Crystal  Space group  System  Theory  Remark  Result
PoY(001)  Fm$\bar{3}$m  9.4 Å thick film  LDA  -  density of states within about 0.2 eV of the Fermi level 0.616 states/eV per atom
intermetallic ZrCoPt$_{2}$  -  slab cut parallel to the (100) plane, ~8 Å thick ({110} of the parent tetragonal lattice)  LDA  -  density of states within about 0.2 eV of the Fermi level 0.994 states/eV per atom; spin polarisation near the Fermi level -38.24 %; largest spin moment on one atom 1.623 μB
hafnium molybdenum nitride (Hf$_{5}$MoN$_{6}$)  P$\bar{6}$2m  (10$\bar{1}$0)-oriented surface, 13.8 Å thick film  r²SCAN  -  density of states within about 0.2 eV of the Fermi level 0.400 states/eV per atom
intermetallic Ir$_{2}$Rh(110)  I4/mmm  9.5 Å thick film  PBEsol  -  density of states within about 0.2 eV of the Fermi level 1.220 states/eV per atom
intermetallic LaPdCuSn$_{2}$(100)  P4/nmm  4.5 Å thick film  HSE06  -  density of states within about 0.2 eV of the Fermi level 0.557 states/eV per atom
Pu2Ni2Sn  P4/mbm  (100) surface, 7.0 Å film  r²SCAN  not the ground state  density of states within about 0.2 eV of the Fermi level 0.999 states/eV per atom; spin polarisation near the Fermi level 69.46 %; largest spin moment on one atom 5.399 μB
intermetallic W$_{3}$RuIr$_{2}$  P4/mmm  -  TM  -  density of states within about 0.2 eV of the Fermi level 0.636 states/eV per atom
intermetallic LaYAl$_{2}$  P4/mmm  -  PBEsol  -  density of states within about 0.2 eV of the Fermi level 0.420 states/eV per atom; mean Fermi velocity 4.515 10⁵ m/s; shear modulus (Hill average) 35.03 GPa; Young's modulus (Hill average) 88.16 GPa; elastic constant C11 79.08 GPa; elastic constant C12 50.40 GPa